Simulation summary

Task: estimate the MS-PBEl result for AgAu₃In₂Pd₆ (Cm).
Answer: formation energy per atom -0.3 eV per atom

Task: estimate the HSE06 result for LaPd₂Si (R3̄m).
Answer: formation energy per atom -1.0 eV per atom

Q: What does PBEsol give for Cd₃MgSTe₃ (Pm)?
A: The formation energy per atom is -0.5 eV per atom.

Task: estimate the optB86b-vdW result for Ga₅PSb₄ (R3m) (remark: doubtful: it includes the strain energy of another functional's geometry).
Answer: formation energy per atom -0.1 eV per atom

Task: estimate the HSE06 result for GaPtTa (P6₃/mmc).
Answer: formation energy per atom -0.7 eV per atom

Task: estimate the PBEsol result for Zn2CdTe3 (Cmc21).
Answer: formation energy per atom -0.4 eV per atom

Q: What does r2SCAN+rVV10 give for potassium calcium bromide (R3̄)?
A: The formation energy per atom is -2.4 eV per atom.

Task: estimate the vdW-DF-cx result for InNZr₃ (Pm3̄m).
Answer: formation energy per atom -1.1 eV per atom